HSE06 gives La2Cu3AuAs4 (P-4m2) (remark: doubtful) a near-Fermi-level density of states (DOS, window half-width ≈ 0.4 eV) of 0.133 states/eV per atom.
MS-B86bl gives Se-site C (C_Se) (next to 1 Ti and 2 Zr) in monoclinic ZrTiSe4 (P2/m) (site fraction 1/16) a near-Fermi-level density of states (DOS, window half-width ≈ 0.4 eV) of 0.321 states/eV per atom.
PBEsol predicts that a neutral Cr-on-W antisite in WCr2PtN (P4/mmm) (40-atom cell) has a near-Fermi-level density of states (DOS, window half-width ≈ 0.4 eV) of 0.936 states/eV per atom, an electron spin polarization in an energy window around E_F of 1.56 %, a total spin magnetic moment of the cell of 1.319 Bohr magnetons and a largest single-site spin moment (m_max) of 1.517 Bohr magnetons.
r2SCAN predicts that triclinic Pt6Cu5 (P1) has a near-Fermi-level density of states (DOS, window half-width ≈ 0.4 eV) of 0.703 states/eV per atom.
r2SCAN predicts that trigonal WMoRu6 (P-3m1) has a near-Fermi-level density of states (DOS, window half-width ≈ 0.4 eV) of 0.976 states/eV per atom.
r2SCAN predicts that a neutral Ga vacancy (next to 6 Hf and 8 Pd) in HfPd3Ga2 (P-3m1) (36-atom cell) has a near-Fermi-level density of states (DOS, window half-width ≈ 0.4 eV) of 0.418 states/eV per atom.
LDA predicts that TiVO4 (Pmc21) has a near-Fermi-level density of states (DOS, window half-width ≈ 0.4 eV) of 0.268 states/eV per atom, an electron spin polarization in an energy window around E_F of 70.17 % and a largest single-site spin moment (m_max) of 0.956 Bohr magnetons.
HSE06 predicts that tetragonal RuRh2NiAl4 (P4mm) has a near-Fermi-level density of states (DOS, window half-width ≈ 0.4 eV) of 0.189 states/eV per atom.
r2SCAN gives a neutral H interstitial in Ti5CrC2N4 (P1) (24-atom cell) a near-Fermi-level density of states (DOS, window half-width ≈ 0.4 eV) of 0.327 states/eV per atom, an electron spin polarization in an energy window around E_F of -6.31 %, a total spin magnetic moment of the cell of 4.299 Bohr magnetons and a largest single-site spin moment (m_max) of 2.098 Bohr magnetons.
r2SCAN predicts that a neutral vacant Nb site (Va_Nb) in tetragonal Nb2Pt9Au (P4/mmm) (24-atom simulation cell) has a near-Fermi-level density of states (DOS, window half-width ≈ 0.4 eV) of 0.733 states/eV per atom.
vdW-DF-cx predicts that a neutral vacant Sn site (Va_Sn) in rhombohedral Y2SnN (R-3m) (28-atom simulation cell) has a near-Fermi-level density of states (DOS, window half-width ≈ 0.4 eV) of 0.402 states/eV per atom.
HSE12s gives ZrCoSi (P4/nmm) a near-Fermi-level density of states (DOS, window half-width ≈ 0.4 eV) of 0.439 states/eV per atom.
LDA gives Pt2AuCu5 (I4/mmm) a near-Fermi-level density of states (DOS, window half-width ≈ 0.4 eV) of 0.424 states/eV per atom.
r2SCAN+SOC gives trigonal Ti5NbAl2C4 (P3m1) a near-Fermi-level density of states (DOS, window half-width ≈ 0.4 eV) of 0.318 states/eV per atom.
HSE06 predicts that F-site O (O_F) (site 1 of 2) in tetragonal Fr2KCdF6 (I4/m) (site fraction 1/18) (remark: doubtful: the average over energy may be far from the value at the Fermi level itself, and can even change the other way) has a near-Fermi-level density of states (DOS, window half-width ≈ 0.4 eV) of 0.559 states/eV per atom.
vdW-DF3-opt2 gives a neutral vacant vanadium site (Va_V) in hexagonal Ta4V3 (P6/mmm) (28-atom simulation cell) a near-Fermi-level density of states (DOS, window half-width ≈ 0.4 eV) of 1.097 states/eV per atom.
r2SCAN gives tetragonal LaPdGeN (P4/nmm) a near-Fermi-level density of states (DOS, window half-width ≈ 0.4 eV) of 0.362 states/eV per atom.
PBEsol predicts that orthorhombic PdPt2Pb7 (Fmm2) has a near-Fermi-level density of states (DOS, window half-width ≈ 0.4 eV) of 0.488 states/eV per atom.
mBEEF predicts that rhombohedral Ta3Nb3PdPt (R3) has a near-Fermi-level density of states (DOS, window half-width ≈ 0.4 eV) of 0.994 states/eV per atom.
PBEsol gives a neutral vacant Ti site (Va_Ti) (site 1 of 2) in rhombohedral Hf3Ti4TaN8 (R-3m) (32-atom simulation cell) a near-Fermi-level density of states (DOS, window half-width ≈ 0.4 eV) of 0.330 states/eV per atom.
LDA (VWN) gives Sr-site Ba (Ba_Sr) in tetragonal SrCuBi (P4/nmm) (dopant: Ba, 25%) a near-Fermi-level density of states (DOS, window half-width ≈ 0.4 eV) of 0.152 states/eV per atom.
r2SCAN+D3(BJ) gives trigonal HfZr4NbN6 (P3m1) a near-Fermi-level density of states (DOS, window half-width ≈ 0.4 eV) of 0.328 states/eV per atom.
BEEF-vdW gives a neutral Au interstitial in Au12AgZn3 (P4/mmm) (32-atom cell) (remark: doubtful) a near-Fermi-level density of states (DOS, window half-width ≈ 0.4 eV) of 0.265 states/eV per atom.
SCAN+rVV10 gives TiMoN (P4/nmm) a near-Fermi-level density of states (DOS, window half-width ≈ 0.4 eV) of 0.529 states/eV per atom.
optB88-vdW gives a neutral Sn-on-Ti antisite (Sn_Ti) in trigonal Zr3TiC2Sn2 (P3m1) (32-atom simulation cell) a near-Fermi-level density of states (DOS, window half-width ≈ 0.4 eV) of 0.434 states/eV per atom.
r2SCAN gives Se-site Sb (Sb_Se) in tetragonal CuAl2Se4 (P-42m) (site fraction 1/16) a near-Fermi-level density of states (DOS, window half-width ≈ 0.4 eV) of 0.470 states/eV per atom.
r2SCAN gives a neutral vacant Ba site (Va_Ba) (4-fold site) in tetragonal Ba5BiAs2 (I4/mcm) (32-atom simulation cell) a near-Fermi-level density of states (DOS, window half-width ≈ 0.4 eV) of 0.354 states/eV per atom.
OFR2 predicts that Mg4La2PdAu (Amm2) has a near-Fermi-level density of states (DOS, window half-width ≈ 0.4 eV) of 0.622 states/eV per atom.
MS0 gives hexagonal YAuSi (P63mc) a near-Fermi-level density of states (DOS, window half-width ≈ 0.4 eV) of 0.412 states/eV per atom.
r2SCAN predicts that triclinic NiAl6 (P-1) has a near-Fermi-level density of states (DOS, window half-width ≈ 0.4 eV) of 0.354 states/eV per atom.
r2SCAN gives a neutral vacant Ga site (Va_Ga) in tetragonal Hf2Ga2Al (P4/mbm) (40-atom simulation cell) a near-Fermi-level density of states (DOS, window half-width ≈ 0.4 eV) of 0.432 states/eV per atom.
PBEsol gives Al-site Re (Re_Al) in 211 MAX phase Ta2AlC (site fraction 1/8) a near-Fermi-level density of states (DOS, window half-width ≈ 0.4 eV) of 0.387 states/eV per atom.